With MACE-MPA-0 (machine-learned potential), we obtain for MoP2 [C2/m] a lowest optical phonon at the zone centre (negative if imaginary) of 143.3 cm⁻¹. Calculations on Mg1 Se2 [Pa-3] (with the lattice vectors of MgTe₂) with DFT (LDA) (remark: doubtful) yield a hole mass (harmonic mean over directions) of 0.774 m_e.